Al4Sn3InLa2 (space group Amm2) was studied in rMS-RPBEl (remark: doubtful), where its DOS within ~0.2 eV of EF equals 0.540 states/eV per atom.
Within PBEsol, AlCo2Ta (space group P4/mmm) is found to have a DOS within ~0.2 eV of EF of 0.720 states/eV per atom, a Fermi-surface average of vF of 3.682 10⁵ m/s, a Hill shear modulus of 101.0 GPa, a Young's modulus (Voigt–Reuss–Hill average) of 262.2 GPa, an elastic stiffness coefficient c11 of 336.1 GPa and an elastic stiffness coefficient c12 of 152.7 GPa.
GaAlN2 (space group Cm) was studied in PBEsol, where its total (electronic + ionic) dielectric constant equals 9.5.
Within r²SCAN, face-centered cubic Pd is found to have an electron-phonon resistivity at 300 K of 9.6 micro-ohm cm. When it is measured, the resistivity is 10.8 μΩ cm (bulk value).
MoVF6 (space group R-3) (+2.25% strain applied along the [11-20] axis) was studied in MACE-MPA-0 (machine-learned potential) (remark: without LO-TO splitting), where its maximum zone-center phonon frequency (no LO-TO splitting) equals 539 cm⁻¹.
Within LDA, InAuSb2 (space group P3m1) (on the lattice of InGaSb2) is found to have a DOS within ~0.2 eV of EF of 0.815 states/eV per atom and a Fermi-surface average of vF of 4.580 10⁵ m/s.
Within GFN1-xTB (tight binding), MoW3Se8 (space group P-6m2) (remark: doubtful: it relaxed to a cell whose proportions differ from the given one's by over 8%) is found to have a lowest zone-centre optic mode frequency (negative when imaginary) of 14.73 cm⁻¹.
Cu2CrInO4 (space group C2/m) was studied in HSE06 (remark: not the ground state), where its highest spin moment of any atom equals 2.904 μ_B.
Within PBEsol, Cu2SrO2 (space group I4_1/amd) (+2% strain applied along the [001] axis) is found to have a lowest zone-centre optic mode frequency (negative when imaginary) of 51.77 cm⁻¹, an average lattice thermal conductivity at 300 K of 2.671 W/mK, a lattice contribution to the thermal conductivity normal to the c axis at 300 K of 2.636 W/mK, a lattice thermal conductivity in the c direction at 300 K of 2.741 W/mK and an average κL at 300 K (isotopically pure) of 2.680 W/mK.
Within r²SCAN, SnZnBa (space group P6_3/mmc) is found to have a ρ × λ parallel to the c axis of 196.6 10⁻¹⁶ Ω m².
BiZnI (space group Cmcm) (-0.8% strain applied along the [001] axis) was studied in r2SCAN+D3(BJ), where its longest Zn bond length in the first coordination shell equals 2.696 Å and its mean lateral strain ε_lat equals 0.323 %.
PdPtScY (space group F-43m) was studied in MACE-MPA-0 (machine-learned potential), where its cell volume per atom equals 19.8 Å³/atom.